{"formula": "free-standing 2H-MoTe2 monolayer with P at the Mo site", "xc": "r2SCAN+rVV10", "remark": "a lower bound, as the guest's own compounds aren't counted; not checked against measurements", "formation energy of the defect in its neutral state, Mo-rich, with P from black P [eV]": 3.15, "formation energy of the defect in its neutral state, Te-rich, with P from black P [eV]": 2.49}
{"formula": "a vacancy of Se beside a vacancy of Se in the same plane in free-standing monolayer 2H-WSe2", "xc": "rev-vdW-DF2", "remark": "not checked against measurements", "ΔHf (neutral, Δμ_Se = 0, bulk Se reference) [eV]": 5.32, "neutral-state formation energy at the W-rich chemical potential limit [eV]": 3.84, "neutral-state formation energy at the Se-rich chemical potential limit [eV]": 5.32}